* Ti4NiN2 (Cmcm): r²SCAN atomic volume 11.8 Å³ per atom
* AcIr3Ge2 (P6/mmm): r²SCAN unscreened free-carrier plasma energy ħω_p 4.84 eV, lowest principal unscreened plasma frequency 2.94 eV, first (lowest) plasmon energy 13.99 eV, plasmonic quality factor −ε_1/ε_2 at 633 nm 0.13, fraction of incident sunlight absorbed by an opaque specimen 40 %, daylight transmittance of a 10 nm film 29 %
* Tl2AsF5 (Cmcm): r2SCAN+rVV10 average QTAIM atomic volume of Tl 26.5 Å^3, average QTAIM atomic volume of As 14.2 Å^3, average QTAIM atomic volume of F 13.8 Å^3
* Sr2SnSbP (P2_1/m): r2SCAN+rVV10 electron density-of-states effective mass 0.29 m₀, effective density of states in the conduction band at 300 K 3.9e+18 cm^-3, energy separation between the two lowest conduction bands 0.59 eV, effective mass of a hole (m*_h) 1.6 m₀, hole density-of-states effective mass 3.3 m₀, effective DOS N_v (T = 300 K) 1.5e+20 cm^-3
* Mn3Ge5Br16 (Cm): r2SCAN+U+rVV10 spontaneous magnetization 0.083 T
* Y3FeO6 (Cmc2_1): r2SCAN+U spontaneous magnetization 0.44 T
* Y4GaN3 (P63/mmc): r²SCAN absorption cross section per unit volume of a small sphere in water from 400 to 700 nm 23 μm²/μm³, absorption cross section per unit volume of a small sphere in water from 700 to 1350 nm 11 μm²/μm³
* La2Te2S (Ibam): HSE06 theoretical band gap 0.76 eV